low-density amorphous InGaZnO<sub>4</sub> (4.75 g/cm³), O atom (neighbours Ga at 1.85 Å (which has 4 O), Zn at 1.91 Å (3 O), Ga at 1.92 Å (3 O); 3.1 Å from the defect) at an O vacancy (charge +1; the missing O was bonded to 1 Ga and 2 Zn; nearest metals Ga at 1.8 Å, Zn at 2.6 Å, Zn at 2.8 Å, In at 3.0 Å and Ga at 3.7 Å) by LAK on r2SCAN geometries (remark: not checked against measurements; a learned potential made the glass; this form is never the stable one in HSE06) → isotropic ¹⁷O hyperfine coupling -101 MHz, principal ¹⁷O hyperfine value (smallest in size) -88.0 MHz, principal ¹⁷O hyperfine value (middle in size) -88.0 MHz, principal ¹⁷O hyperfine value (largest in size) -126 MHz